Computed values

Task: estimate the PBEsol (partly with r²SCAN force constants) + T-matrix and Boltzmann transport result for Fe on Al's site in zinc-blende AlP (F-43m) (neutral, 5 unpaired electrons, 1e20 defects/cm³) (remark: the same calculation in r2SCAN missed its lab check; leaves out scattering by the defect's spin or reorientation).
Answer: reduction of the lattice thermal conductivity at 300 K 35 % and added thermal resistivity at 300 K 6.5 m K/kW

Q: What does optB86b-vdW on r²SCAN geometries give for Cd dissolved in niobium nitride Nb4N3 (I4/mmm, no. 139) (rich limits set by the pure elements or spontaneous vacancies, ignoring other compounds) (remark: the same calculation in r2SCAN missed its lab check)?
A: The equilibrium activation energy of diffusion by Nb vacancies, from its most stable site (Nb-rich) is 5.25 eV and the equilibrium activation energy of diffusion by Nb vacancies, from its most stable site (N-rich) is 3.24 eV.

Q: What does DD-PBE0 on HSE06 geometries give for a pair made of a substitutional Sb impurity and a monovacancy in Ge (at the measured lattice, charge -1, spin 1, about C3v symmetry, nucleus: Ge with 3 Ge at 2.48 to 2.50 Å, with the most spin, mean of 3 alike) (remark: the ground state is unsure; probably depends on the cell's size)?
A: The net spin on the atom (in its Voronoi cell) is 0.181 electrons.

Q: What does r²SCAN+rVV10 give for the etch step *YF2 + HF(g) → *YF2-F + H (on 1 O) (HF splitting its H-F bond) on fluorinated (111) surface of bixbyite Y2O3 (9.3 F per nm²) (at a site with one Y that starts bonded to O at 2.20, O at 2.22, O at 2.28, O at 2.33, F at 2.29 and F at 2.38 Å, 1.94 nm² cell) (remark: the surface has many forms, and lower ones may exist)?
A: The zero-point correction to the adsorption energy before reaction is 0.09 eV and the zero-point correction to the reaction energy (from the separated reactants to the product) is 0.10 eV.

Task: estimate the r²SCAN on HSE06 geometries result for a pair made of an Al-on-Zr substitution and a La-on-Hf substitution in hafnium zirconium oxide HfZrO4 (Pc, no. 7) (polar orthorhombic phase, Hf and Zr in alternate (001) planes, charge -1, spin 1/2, about C1 symmetry) (remark: this charge is never the stable one).
Answer: net spin on all the Al atoms -0.01 electrons, net spin on all the Hf atoms -0.02 electrons, net spin on all the La atoms 0.01 electrons, net spin on all the O atoms 1.02 electrons and net spin on all the Zr atoms 0.00 electrons

Task: estimate the rev-vdW-DF2 result for AlCp adsorbed on Al/Cu-terminated θ-CuAl2(101) (remark: this method missed its lab check on binding energies).
Answer: harmonic free energy of adsorption at 10 Pa (200 °C) -0.44 eV, harmonic free energy of adsorption at 10 Pa (300 °C) -0.21 eV and harmonic free energy of adsorption at 10 Pa (400 °C) 0.03 eV

Q: What does transition-state theory on r²SCAN+rVV10 give for the ligand transfer F* + BCl3 → Cl* + BFCl2, which hands Cl to the added Al atom (originally bonded to 5 F; already with 1 Cl in place of as many F) on α-AlF3(01-12) + 1 AlF3 (1.92 nm² cell) (remark: this method missed its lab check on barriers; a higher saddle may lie on the way; the barrier may be largely the molecule's release from another site; the saddle may be that of another motion)?
A: The log10 of the rate of crossing the barrier in s⁻¹ (from the gas at 1 Torr, per free site, 250 °C) is -1.9, the log10 of the rate of crossing the barrier in s⁻¹ (from the gas at 1 Torr, per free site, 350 °C) is -1.3, the log10 of the rate constant of crossing the barrier in s⁻¹ (from the adsorbed state, 150 °C) is -2.8, the log10 of the rate constant of crossing the barrier in s⁻¹ (from the adsorbed state, 250 °C) is 0.4 and the log10 of the rate constant of crossing the barrier in s⁻¹ (from the adsorbed state, 350 °C) is 2.6.

Q: What does HSE06 on r²SCAN+rVV10 geometries give for polar orthorhombic ZrO2 (S.G. 29, Pca21), 1.56% O site vacancies, uncompensated ((001) film at -2% biaxial strain, Zr32O63 cell, uniform polarization reversal with oxygen crossing the cation planes, through Pbcm)?
A: The calculated band gap (at the transition state) is 2.60 eV.

Task: estimate the harmonic transition-state theory on rev-vdW-DF2 result for the reaction Ti(N(CH3)2)2Cl2* → Ti(N(CH3)2)2Cl* + Cl* on Si-terminated C54-TiSi2(111) precovered with 7.3 CH3 per nm² (1.36 nm² cell) (remark: this method missed its lab check on clean surfaces' barriers; the layer has a lower arrangement that the search missed; the surface itself rearranges; counts from the reactant's rearranged layer; the top may be too high, as its layer is in a higher form than the reactant's; may include a further rebuilding of the surface; may be too fast, as any rise to the separated fragments isn't counted).
Answer: log10 of the reaction probability per collision from the gas (300 °C, if the layer doesn't block it) -17.3

Q: What does ωB97M-V//ωB97X-D3(BJ) give for vapor-phase SiF2 insertion into a bond of HfI4 producing Hf(SiF2I)I3 (remark: this method missed its lab check on transition metals' reaction enthalpies; the bond is only partly broken in the product)?
A: The reaction enthalpy at 298 K is -30.5 kJ/mol, the Gibbs energy of reaction at 100 °C and 1 bar is 26.1 kJ/mol, the Gibbs energy of reaction at 200 °C and 1 bar is 41.9 kJ/mol, the Gibbs energy of reaction at 300 °C and 1 bar is 57.5 kJ/mol and the Gibbs energy of reaction at 400 °C and 1 bar is 73.1 kJ/mol.

Q: What does HSE give for N replacing O near the interface of an amorphous Al2O3 layer on amorphous In3GaZn2O8 (2.4 Å into the amorphous In3GaZn2O8 from interface 1, at a site bonded to 2 Ga + 1 Zn) (remark: one site in one model)?
A: The net spin moment (charge state 0) is 1 μB, the length of the N atom's shortest bond, to Ga (charge state 0) is 1.860 Å, the intrinsic atomic orbital (IAO) charge of the N atom (charge state 0) is -0.77 e and the largest Hirshfeld spin of one atom, on N (charge state 0) is 0.78 μB.

Q: What does r²SCAN give for interstitial O near the interface of SiO2 on Si(001) (0.4 Å into the Si from interface 1, bonded to 2 Si at charge +2, bonded to 2 Si at charge -2, Fermi level at the VBM of Si, against O2 molecules) (remark: one site in one model; includes a wider rearrangement of the stack; the defect moves or rebonds away from this site; its depth differs with its charge; not checked against measurements)?
A: The formation energy (charge +2) is -0.85 eV and the formation energy (charge +1) is -1.19 eV.

Q: What does r²SCAN+rVV10 give for Ti(OiPr)4 adsorbed on chlorinated monoclinic HfO2(-111), with 2.3 terminal Cl and 6.9 bridging Cl per nm² (coverage 0.57 per nm², intact)?
A: The shortest nonbonded distance from adsorbate Ti to surface Cl is 3.45 Å, the largest change in Ti-O bond length on adsorption is 0.028 Å and the largest change in C-O bond length on adsorption is 0.011 Å.

Task: estimate the GGA-PBEsol result for grain boundary diffusion of C in bcc Mo along the Σ3(111)[1-10] symmetric tilt boundary (remark: the same calculation in r2SCAN missed its lab check).
Answer: segregation energy from its most stable site in bulk Mo (negative if bound) -2.40 eV

Task: estimate the r²SCAN+rVV10 on rev-vdW-DF2 geometries result for an ordered monolayer of the phosphonic acid C11H23O3P (R-PO(OH)2 → RPO3H* + ½ H2, R = undec-10-enyl) on bare Cu(100) (remark: not checked against measurements; a small difference, which magnifies errors; at one density or more, a proton has passed between the heads, so the equation gives their average form).
Answer: reaction energy per added molecule (on going from 4.51 to 5.26 per nm², negative if favourable) -2.3 eV

Task: estimate the optB86b-vdW on r²SCAN geometries result for Li diffusion by exchange with a vacancy in Os-Al compound OsAl (Pm-3m, no. 221) (on Os's site, paired with a vacancy of Os) (remark: not checked against measurements).
Answer: solute-vacancy binding energy (positive if they attract) 0.26 eV

Task: estimate the harmonic transition-state theory on r²SCAN+rVV10//rev-vdW-DF2 result for the conversion of adsorbed Pt(CH2CHCH2) and adsorbed oxygen into adsorbed Pt(CH2CCH2) and adsorbed OH on Pt(111) (remark: the same calculation in rev-vdW-DF2 missed its lab check on barriers).
Answer: log10 of the forward rate constant in s⁻¹ (200 °C, per site at unit coverages) -1.4, log10 of the forward rate constant in s⁻¹ (300 °C, per site at unit coverages) 1.1, log10 of the forward rate constant in s⁻¹ (400 °C, per site at unit coverages) 2.9 and log10 of the backward rate constant in s⁻¹ (300 °C, per site at unit coverages) 3.5

Task: estimate the rev-vdW-DF2 result for the band of the C-H stretch of CH3 bonded to N (mixed with the antisymmetric C-H stretch of CH3 bonded to N; the higher in wavenumber of 2 such; one mode per cell) at the reacting site after the step La-O-H* + Hf(NMe2)4 → La-O-Hf(NMe2)3* + HNMe2 (earlier: LaCp3 binds at O-H and loses Cp as CpH, then H2O replaces the grafted group's Cp with OH, releasing CpH (twice)) on hydroxylated α-cristobalite SiO2(101) (single silanols, 4.9 OH/nm²) (1.6 nm² cell) (remark: not checked against measurements; other bonds also changed, which the equation doesn't show; the product may have lower forms).
Answer: infrared intensity (per cell, field normal to the surface) 56 km/mol

Task: estimate the r²SCAN on HSE06 geometries result for a pair made of an As-on-N substitution and a Cd-on-Ga substitution in gallium nitride GaN (charge 0, spin 1/2, about Cs symmetry, nucleus: N with 3 Ga at 1.90 to 1.92 Å and 1 Cd at 2.12 Å, 3.47 Å from the atom with the most spin, mean of 3 alike) (remark: in a test radical the isotropic part was over 25% off the all-electron value).
Answer: isotropic ¹⁴N hyperfine coupling a 6.62 MHz and axial ¹⁴N hyperfine coupling b (A∥ = a + 2b) 3.89 MHz

Q: What does LAK on r²SCAN geometries give for a Ga atom (bonded to 4 O at 1.79 to 1.90 Å) in a-InGaZnO (In:Ga:Zn = 2:3:1) (defect-free, quenched sample 8) (remark: such values missed their lab check; a learned potential made the glass)?
A: The quadrupole coupling C_Q of ⁷¹Ga is -19.7 MHz.

Task: estimate the r²SCAN+rVV10 result for an isolated Zn adatom on Cl-terminated Si(100)-(2×1) (one Cl per dimer atom).
Answer: distance to the nearest Si atom (at its lowest site) 2.78 Å, height above the clean surface's outermost atom (at its lowest site) -1.06 Å, Bader charge (at its lowest site) 0.31 e and magnitude of its Hirshfeld spin moment (at its lowest site) 0.00 μB

Task: estimate the r²SCAN result for Sn interstitial in a-Si4O5N2 (charge 0, mean over cells) (remark: a learned potential made the glass).
Answer: Bader charge of Sn (at the transition state of migration) 1.17 e, net spin moment (at the transition state of migration) 0.0 μB, distance from Sn to its nearest atom (at the transition state of migration) 2.12 Å and strain energy of the glass (at the transition state of migration) 4.80 eV

Task: estimate the r²SCAN result for the cadmium telluride CdTe (F-43m, no. 216) (in uniaxial strain normal to (110), lateral lattice held).
Answer: true tensile stress (at 1.2% tensile strain) 0.74 GPa, true tensile stress (at 3% tensile strain) 1.77 GPa, true tensile stress (at 6% tensile strain) 3.34 GPa, true tensile stress (at 9% tensile strain) 4.64 GPa, true tensile stress (at 12% tensile strain) 5.64 GPa and true tensile stress (at 15% tensile strain) 6.33 GPa

Task: estimate the HSE06 ΔSCF result for an added Sb atom (bonded to 1 O at 2.01 Å and 2 Si at 2.54 to 2.56 Å; 0.3 Å into the Si from the Si/SiO2 interface at the channel's upper face) at a Si dangling bond (backed by two Si and one O) with Sb in place of the Si (charge 0; 0.3 Å into the Si from the Si/SiO2 interface at the channel's upper face) in a stack of HfO2/SiO2 gate stack on Si(001) (remark: atoms' shifts narrowly missed their lab check; one small model of the interface).
Answer: difference of the Sb 3d binding energy from that of gaseous SbH3 (the solid's counted from the valence band maximum of Si, and the gas's from the vacuum level) -7.37 eV

Q: What does HSE06 (partly with r²SCAN force constants) + T-matrix and Boltzmann transport give for a Zr-on-Zn substitution in zinc indium gallium oxide ZnInGaO4 (R3m, no. 160) (ordered model, charge +2, no free-carrier scattering, 1e20 defects/cm³) (remark: the same calculation in r2SCAN missed its lab check on dopants that give free carriers; the real, disordered material conducts heat much less well)?
A: The mean phonon-defect scattering rate from the mass change alone (1.5 THz) is 0.093 ns⁻¹.

Task: estimate the GGA-PBEsol result for the polar Pca2₁ phase of ZrO2 with 6.25 cat.% Zn and 6.25 cat.% Mo (stress-free, one quasi-random Zr28Zn2Mo2O64 cell, single domain, axis 1 the long one and 3 along the polarization as counted from fluorite) (remark: not checked against measurements).
Answer: elastic constant C11 300 GPa, elastic constant C22 341 GPa, elastic constant C33 342 GPa, elastic constant C23 117 GPa, elastic constant C13 91 GPa and elastic constant C12 116 GPa

Q: What does ωB97X-D3(BJ) give for the gas-phase protolysis TiCpCl3 + N2H4 → Ti(NH2NH)Cl3 + CpH?
A: The Ti-N distance (new bond in the first product) is 1.83 Å, the Ti-N Mayer bond order (new bond in the first product) is 1.48, the Hirshfeld charge on the Ti in the first product is 0.42 e, the H-C distance (new bond in the second product) is 1.11 Å and the H-C Mayer bond order (new bond in the second product) is 0.92.

Task: estimate the optB88-vdW//rev-vdW-DF2 result for the reaction AlH2(acac)* → AlH(acac)* + H* on Al-terminated Ni2Al3(10-11) (acac: acetylacetonate) (remark: the same calculation in rev-vdW-DF2 missed its lab check).
Answer: energy of the transition state relative to the gas-phase reactant -2.69 eV

Task: estimate the LAK on r²SCAN geometries result for an In atom (neighbours O at 2.05, 2.09, 2.13, 2.18, 2.30 and 2.36 Å; nearest metal Ga at 2.99 Å; 2.71 Å from the defect) at an O vacancy with one H 3.1 Å away (charge 0; as a hydroxyl; the missing O was bonded to 1 In and 2 Ga; the metals nearest to the vacant site are Ga at 1.5 Å, Ga at 1.5 Å, Ga at 3.0 Å, In at 3.0 Å and In at 3.4 Å) in non-crystalline In-Ga oxide of metal composition In:Ga = 1:5 (remark: not checked against measurements; a learned potential made the glass; the isotropic part lacks core polarization; this form is never the stable one in HSE06).
Answer: isotropic ¹¹⁵In hyperfine coupling 38.4 MHz, principal ¹¹⁵In hyperfine value (smallest in size) 36.9 MHz, principal ¹¹⁵In hyperfine value (middle in size) 37.5 MHz and principal ¹¹⁵In hyperfine value (largest in size) 41.0 MHz

Q: What does r²SCAN with HSE06 band edges give for interstitial Ta in magnesium zinc selenide MgZn3Se4 (P-43m, no. 215) (an ordered alloy) (remark: a lower state may be missing; a charge may not be stable; a further charge may be stable)?
A: The highest stable charge is 5 e.

Task: estimate the PBEsol ΔSCF on r²SCAN+rVV10 geometries result for a Si atom (in SiH3; bonded to 3 H, and to O of the surface) of the adsorbed product of the step O-H* + SiH3(NiPr2) → O-SiH3* + HNiPr2 on hydroxylated rutile SnO2(110), with 4.7 terminal OH and 4.7 bridging OH per nm² (coverage 0.78 per nm²) (remark: its lab check passed, but had no case like this; the product may have lower forms).
Answer: core-level Si 2p3/2 binding energy (from the vacuum level of the adsorbate-free surface, calibrated to one measured line) 105.95 eV

Task: estimate the r²SCAN result for a pair made of a Ca-on-Ga substitution and a Hf-on-Ga substitution in beta-Ga2O3 (charge 0, on the Ga site with 6 O at 1.94 to 2.07 Å) (remark: such values missed their lab check).
Answer: initial-state O 1s binding-energy shift from the perfect crystal (one atom 3.4 Å from the defect's centre) 0.27 eV, initial-state O 1s binding-energy shift from the perfect crystal (one atom 3.5 Å from the defect's centre) 0.09 eV, initial-state O 1s binding-energy shift from the perfect crystal (one atom 3.6 Å from the defect's centre, the 3rd highest in value of 3 sorts there) -0.82 eV, initial-state O 1s binding-energy shift from the perfect crystal (one atom 3.6 Å from the defect's centre, the 2nd highest in value of 3 sorts there) -0.53 eV and initial-state O 1s binding-energy shift from the perfect crystal (one atom 3.6 Å from the defect's centre, the highest in value of 3 sorts there) 0.24 eV